adsorbed Au monomer on Ru(0001) with a complete H adlayer occupying the threefold fcc sites / r²SCAN+rVV10 / shortest interatomic distance to H at the top of the lowest hopping barrier: 1.79 Å / Δz from the clean surface's topmost atom, at the saddle point of the hop with the lowest activation energy: 1.29 Å / atoms-in-molecules (AIM) charge at the saddle point of the minimum-barrier hop: -0.08 e / abs(ms) of the adatom from Hirshfeld partitioning, saddle point of the lowest-barrier hop: 0.00 μ_B